First-principles data

* atomic H adsorbed on Rh(111) precovered with 1.9 (MeCp) per nm², 1.57 nm² cell: rev-vdW-DF2 d_min(H–Rh), adsorbate H to surface Rh 1.85 Å